- novgorodovaite (CaCH<sub>2</sub>O<sub>3</sub>Cl), (001) plane strained biaxially by -1%: DFT (PBEsol) (remark: doubtful) electron effective mass 3.07 m_0
- HfZrO4 (Pc), at 7.5 GPa: DFT (PBE) electron effective mass 1.49 m_0
- CsKBrI (#99): PBEsol+SOC electron effective mass 0.36 m_0
- SnCSi<sub>2</sub>O<sub>8</sub> (#44), at 5 GPa: DFT (PBEsol) electron effective mass 0.40 m_0
- TaNb<sub>2</sub>BiO<sub>10</sub> (#38): DFT (r2SCAN) electron effective mass 1.07 m_0
- ordered Ge<sub>0.25</sub>Si<sub>0.75</sub> (#8), +1% uniaxial strain parallel to [100]: GLLB-SC electron effective mass 0.29 m_0
- NaBiTi<sub>2</sub>O<sub>6</sub> (#123): PBE+U (remark: doubtful) electron effective mass 0.75 m_0
- In<sub>2</sub>Hf<sub>2</sub>O<sub>7</sub> (#12), same cell size and shape as In<sub>2</sub>Ge<sub>2</sub>O<sub>7</sub>: DFT (PBE) electron effective mass 0.43 m_0
- HfSnS<sub>4</sub> (#164): GLLB-SC electron effective mass 0.48 m_0
- CdZn<sub>3</sub>S<sub>2</sub>Se<sub>2</sub> (#156), (0001) plane strained biaxially by -1.2%: GLLB-SC electron effective mass 0.14 m_0
- ScGaAl<sub>2</sub>N<sub>4</sub> (#111), under +2.25% shear between [001] and [100]: DFT (PBEsol) electron effective mass 0.32 m_0
- CdZn<sub>4</sub>S<sub>3</sub>Se<sub>2</sub> (#160): DFT (PBEsol) electron effective mass 0.13 m_0
- SnGeHf<sub>2</sub>O<sub>8</sub> (#35), at 6 GPa: DFT (PBE) electron effective mass 0.43 m_0
- Sc2InAl2N5 (R-3m): DFT-LDA electron effective mass 0.53 m_0
- Cd3SSe2 (R3), +3% biaxial strain in the (0001) plane, other dimensions held: DFT (r2SCAN) electron effective mass 0.11 m_0
- InGa<sub>2</sub>N<sub>3</sub> (#8): GLLB-SC electron effective mass 0.13 m_0
- Cs<sub>2</sub>SnPbCl<sub>3</sub>Br<sub>3</sub> (#6): DFT (PBE) electron effective mass 0.22 m_0
- Ca<sub>6</sub>P<sub>3</sub>Br<sub>2</sub>Cl (#157): DFT (PBEsol) electron effective mass 0.76 m_0
- ScGe2TaO6 (Fm-3m): DFT (PBE) electron effective mass 0.29 m_0
- HfZrSi<sub>2</sub>O<sub>8</sub> (#38), at 3 GPa: rev-vdW-DF2 electron effective mass 0.37 m_0
- Cs<sub>5</sub>LiS<sub>6</sub> (#38): DFT (r2SCAN) electron effective mass 0.91 m_0
- La<sub>2</sub>O<sub>2</sub>Se (#164), +2% strain along the [0001] axis, no transverse cell relaxation: DFT (PBEsol) (remark: doubtful) electron effective mass 0.79 m_0
- Cd4HgS5 (P3m1), +1.6% uniaxial strain along [0001], other dimensions held: DFT (PBEsol) electron effective mass 0.08 m_0
- GeSiO4 (P21/c): DFT (PBE) electron effective mass 0.33 m_0